{"compound": "In2Ga2As3Sb", "space_group": "R3m", "system": "Hg substituting for Ga (site 2 of 2), 1 in 8", "method": "PBEsol", "remark": "doubtful", "substitution energy [eV]": 0.86}
{"compound": "LuOs3B2", "space_group": "P6/mmm", "system": "platinum substitutional on osmium (Pt_Os), 1 in 18", "method": "r2SCAN", "substitution energy [eV]": -0.78}
{"compound": "Sc2O2Se", "space_group": "I4/mmm", "system": "chlorine substitutional on selenium (Cl_Se), 1 in 5", "method": "PET-OMAD-S (machine-learned potential)", "substitution energy [eV]": -0.41}
{"compound": "CSi3", "space_group": "P3m1", "system": "boron substitutional on silicon (B_Si) (next to 1 C), 1 in 27", "method": "rev-vdW-DF2", "remark": "doubtful: it includes the strain energy of another functional's geometry", "substitution energy [eV]": -1.22}